With DFT (PBEsol), we obtain for the (010) surface of MgSiP2 [Pna21] (12.1 Å film) (remark: doubtful: it includes the strain energy of another functional's geometry) a surface energy γ of 0.7 J m⁻².
With DFT (PBEsol), we obtain for the (11-20) facet of aluminium nitride (AlN) (9.3 Å film) a surface energy γ of 2.4 J m⁻².
Calculations on the (0001) facet of indium sulphide (In2S3) [R-3c, rhombohedral] (5.8 Å film) with DFT-LDA yield a surface energy γ of 0.4 J m⁻².
Calculations on the (100) facet of orthorhombic nickel monogermanide [Pnma, orthorhombic] (10.6 Å film) with PET-OMat-S (machine-learned potential) yield a surface energy γ of 1.6 J m⁻².
With DFT (PBEsol), we obtain for the (001) facet of cubic sodium tetraselenoantimonate (18.5 Å film) a surface energy γ of 0.2 J m⁻².
Calculations on the (110) facet of thortveitite-type cadmium diarsenate (16.4 Å film) with PBE+D3 (remark: doubtful: it includes the strain energy of another functional's geometry) yield a surface energy γ of 0.5 J m⁻².
Calculations on the (001) facet of bcc elemental mercury (5.7 Å film) with MACE-MPA-0 (machine-learned potential) yield a surface energy γ of 0.1 J m⁻².
Calculations on the (110) surface of CoTi [Pm-3m] (12.5 Å film) with PET-OMat-S (machine-learned potential) yield a surface energy γ of 1.7 J m⁻².